## tungsten trioxide(11-21) in P63, #173
r2SCAN+U results
surface energy: 0.73 J/m2

## Ag3TaS4 in Pnma, (011) surface
r2SCAN+rVV10 results
surface energy: 0.35 J/m2

## Sc2WC2N(10-12) in P63/mmc, #194
DFT-r2SCAN results
surface energy: 2.06 J/m2

## Na3SnCl7(100) in Cm, #8
r2SCAN+rVV10 results
surface energy: 0.11 J/m2

## Zr2Rh2GeTe(201) in P-4m2, #115
DFT-PBEsol results
remark: may be polar
surface energy: 1.78 J/m2

## OsIr3Al4(101) in P4/mmm, #123
DFT-r2SCAN results
surface energy: 2.86 J/m2

## Ca2HgGe(111) in Fm-3m, #225
DFT-r2SCAN results
surface energy: 0.66 J/m2

## AlNbO3 in P-6m2, (10-13) surface
DFT-r2SCAN results
remark: may be polar
surface energy: 2.22 J/m2